Task: estimate the LDA result for the (110) surface of VCr (Imma, orthorhombic) (film thickness 4.7 Å) (remark: doubtful: it includes the strain energy of another functional's geometry).
Answer: surface energy per unit area 3.71 J/m^2

Q: What does HSE06 give for the (010) surface of Mg2Y3Au3In (Amm2, orthorhombic) (film thickness 19.5 Å) (remark: doubtful: it includes the strain energy of another functional's geometry)?
A: The surface energy per unit area is 1.41 J/m^2.

Task: estimate the LDA result for the (10-10) surface of ScCoGe (P-62m, hexagonal) (film thickness 22.0 Å) (remark: doubtful: it includes the strain energy of another functional's geometry).
Answer: surface energy per unit area 2.36 J/m^2

Task: estimate the HSE06 result for the (11-20) surface of CaMg5P4 (P-3m1, trigonal) (film thickness 4.2 Å).
Answer: surface energy per unit area 0.85 J/m^2

Q: What does HSEsol give for the (110) surface of Ta4Ru3Al (P4/mmm, tetragonal) (film thickness 4.2 Å) (remark: doubtful: it includes the strain energy of another functional's geometry)?
A: The surface energy per unit area is 2.49 J/m^2.

Q: What does r2SCAN give for the (100) surface of Sr2Cu2CoO2S2 (I4/mmm) (7.6 Å film)?
A: The surface energy per unit area is 0.80 J/m^2.

Task: estimate the HSE12s result for the (11-20) surface of KCdBiCl6 (P312, trigonal) (film thickness 13.8 Å) (remark: doubtful: it includes the strain energy of another functional's geometry).
Answer: surface energy per unit area 0.17 J/m^2

Q: What does r2SCAN give for the (010) surface of Ag7Cu3 (Amm2, orthorhombic) (film thickness 7.9 Å)?
A: The surface energy per unit area is 1.09 J/m^2.

Task: estimate the r2SCAN+rVV10 result for the (001) surface of NiCu3 (Pmmn, orthorhombic) (film thickness 4.3 Å).
Answer: surface energy per unit area 2.02 J/m^2

Task: estimate the PBEsol result for the (11-20) surface of CuInSn (R-3m) (8.9 Å film).
Answer: surface energy per unit area 0.68 J/m^2

Task: estimate the r2SCAN result for the (100) surface of TiVS3 (P2_1/m, monoclinic) (film thickness 11.4 Å) (remark: doubtful).
Answer: surface energy per unit area 0.60 J/m^2

Task: estimate the r2SCAN+rVV10 result for the (101) surface of Lu2MoO6 (I-42m, tetragonal) (film thickness 7.7 Å).
Answer: surface energy per unit area 0.94 J/m^2

Task: estimate the r2SCAN+rVV10 result for the (010) surface of La2Fe2Al2C (C2/m, monoclinic) (film thickness 6.3 Å).
Answer: surface energy per unit area 1.87 J/m^2

Task: estimate the MS-B86bl result for the (100) surface of TaGa2Al (I4/mmm) (15.2 Å film) (remark: doubtful: it includes the strain energy of another functional's geometry).
Answer: surface energy per unit area 1.68 J/m^2

Task: estimate the r2SCAN result for the (001) surface of VPtB (Cmcm) (5.8 Å film).
Answer: surface energy per unit area 2.80 J/m^2

Q: What does PBEsol give for the (10-10) surface of wurtzite lithium bromide (film thickness 14.3 Å)?
A: The surface energy per unit area is 0.19 J/m^2.

Q: What does PBEsol give for the (10-11) surface of NiAl6 (R-3) (13.8 Å film)?
A: The surface energy per unit area is 1.16 J/m^2.

Q: What does PET-OMAD-S+D3(BJ) (machine-learned potential) give for the (100) surface of CdHg4S2Se3 (Imm2, orthorhombic) (film thickness 4.3 Å)?
A: The surface energy per unit area is 0.40 J/m^2.

Task: estimate the LDA result for the (11-20) surface of Hf2ZnC (R-3m, rhombohedral) (film thickness 9.7 Å) (remark: doubtful: it includes the strain energy of another functional's geometry).
Answer: surface energy per unit area 2.79 J/m^2

Task: estimate the LDA result for the (001) surface of SrCaInN (Cmcm) (9.9 Å film) (remark: doubtful: it includes the strain energy of another functional's geometry).
Answer: surface energy per unit area 0.86 J/m^2

Task: estimate the PET-OMat-S (machine-learned potential) result for the (100) surface of KCdAs (P4/nmm, tetragonal) (film thickness 11.3 Å).
Answer: surface energy per unit area 0.35 J/m^2

Q: What does r2SCAN+SOC give for the (110) surface of TiPdZn2 (F-43m, cubic) (film thickness 6.5 Å)?
A: The surface energy per unit area is 1.65 J/m^2.

Task: estimate the HSE06 result for the (110) surface of V2In (I4/mmm) (6.7 Å film) (remark: doubtful: it includes the strain energy of another functional's geometry).
Answer: surface energy per unit area 2.05 J/m^2

Q: What does PET-MAD-S 1.6 (machine-learned potential) give for the (110) surface of Ir2AuZn3 (P4/mmm) (8.7 Å film)?
A: The surface energy per unit area is 1.56 J/m^2.